Computed values

Formula; Space group; Case; Functional; Remark; Result; experiment
RuIr; P-6m2; (11-20) slab, d_slab = 5.4 Å; PBE; -; work function 4.8 eV; -
AsI3; R-3; -; LDA; doubtful: it includes the strain energy of another functional's geometry; formation energy -0.6 eV per atom; formation enthalpy = -58.2 kJ/mol (D0_5, trigonal, 298 K)